According to HSE06, with r2SCAN's spin-orbit correction, SrGe2O5 (space group Pbam) (wavelength: 266, thickness: 1000, diameter: 30, bias: 2, gap: HSE06, bands: semilocal) has a computed bandgap of the photodiode absorber of 4.22 eV.

According to AMSET without the carriers' screening of phonons (r2SCAN's bands fitted to HSE06's, with spin-orbit coupling), Ga3Te2Se (space group Cmcm) (temperature: 900, bands: hse06, carriers: electrons, doping: 19) has an AMSET-calculated electron mobility μe at 900 K of 60 cm²/Vs, a second-best-axis μn at 900 K computed with AMSET of 65 cm²/Vs, a Fröhlich scattering fraction for electrons in the impurity-free crystal at 900 K of 87 %, a polar optical phonon scattering rate of electrons in the pure crystal at 900 K of 74.7 per ps, an AMSET carrier mobility at an n-type doping level of 10¹⁹ cm⁻³ and T = 900 K of 48 cm²/Vs and an AMSET n-type conductivity at 900 K for n = 10¹⁹ cm⁻³ of 77 S/cm.

According to r2SCAN, Mg4P10Te (space group F-43m) has a computed bandgap energy of 0.6 eV.

At the r2SCAN level, In(SeO3)Br (space group Pnma) shows a computed bandgap energy of 2.9 eV.